Simulation summary

## Ta4V4Ga3Ge (space group P2/m)
BEEF-vdW results
remark: doubtful: it includes the strain energy of another functional's geometry
formation energy: -0.21 eV/atom

## Sr2Au2Ge3 (space group Cmcm)
r2SCAN results
formation energy: -0.59 eV/atom

## HfZr2TiN4 (space group P-6m2)
PBEsol results
formation energy: -1.82 eV/atom

## Te2O3Cl2 (space group P-1)
r2SCAN+D3(BJ) results
formation energy: -1.01 eV/atom